DFT results

crystal, space group, system, theory, remark, E_f [eV per atom]
Ge2 N2 Te1, -, 2D slab, PBEsol, -, 0.27
tetragonal Cr2 Mn1 O4, I4_1md, -, r2SCAN, doubtful: it includes the strain energy of another functional's geometry, -2.36
hexagonal In1 Si1, P6_3mc, -, r2SCAN, doubtful: it includes the strain energy of another functional's geometry, 0.45
orthorhombic Al1 N2 Sc1, Imma, -, SevenNet-0 (machine-learned potential), -, -1.50